Simulation summary

We ran PBEsol ΔSCF on r2SCAN+rVV10 geometries on a surface Hf atom (bonded to 6 O and H; 1.9 Å below the adsorbate-free surface's top heavy atom) beside intact adsorbed B2H6 on OH-terminated m-HfO2(-111) (terminal OH: 2.3 nm⁻², bridging OH: 2.3 nm⁻²) (surface coverage 0.76 nm⁻²) (remark: its lab check passed, but had no case like this; at best metastable, as a reacted form is lower; less sure for a transition metal in a compound) and found that its core-level Hf 4f7/2 binding-energy shift (relative to the substrate's own line) is 0.17 eV.